Crystal & Case & Functional & Tert-butylamido ligand spin population (Hirshfeld) \\
\hline
gaseous SbCl2(NHtBu)⁻ & doublet, anion of: (tert-butylamido)dichloroantimony & ωB97X-D3(BJ) & 0.14 \\